formula & case & method & remark & result \\
\hline
Cl atom elimination from VCl$_{3}$I upon gas-phase electron capture to leave the VCl$_{2}$I⁻ anion & - & ωB97M-V//ωB97X-D3(BJ) & not checked against measurements; unsure, as CCSD(T) disagrees & thermochemical threshold E$_{th}$(0 K) -0.42 eV \\
diffusion of the As interstitial or interstitialcy along the Σ19 (331)[1-10] symmetric tilt grain boundary in diamond-cubic Si & charge 0 & PBEsol & not checked against measurements; may depend on the cell's width & migration activation energy E$_{a}$,m parallel to [11$\bar{6}$] 1.93 eV; lowest-direction migration energy relative to bulk 0.06 eV; migration barrier in the easiest direction minus the bulk's, plus the segregation energy -1.53 eV \\
β-Si$_{3}$N$_{4}$(0001) surface terminated with 6.0 OH nm⁻² and 6.0 NH nm⁻² & reaction O-H* + HfCp(NMe2)3 → O-Hf(C5H5)(NMe2)2* + HNMe2 (HfCp(NMe2)3 = (cyclopentadienyl)tris(dimethylamido)hafnium), 1.50 nm² supercell & r2SCAN+rVV10 & not checked against measurements; the slab has a lower form & reaction energy between isolated reactants and isolated products -1.55 eV \\
amorphous SiO$_{2}$ with one OH group per six Si atoms (Si$_{36}$O$_{75}$H$_{6}$ model) & one H2O molecule, bottleneck of one cell, ring = 7 Si + 7 O, d(bottleneck center–nearest atom) = 2.04 Å in the unperturbed host, guest–host d$_{min}$ = 1.97 Å for H···O & transition-state theory on r2SCAN+rVV10 & not checked against measurements; the glass is a bond-switching model; may hold only below about 10^1 Pa; uncertain by an order of magnitude or more; a real film may be far more permeable & common logarithm of that cell's permeation coefficient in mol/(m s Pa) for a dilute gas at 25 °C -18.0 \\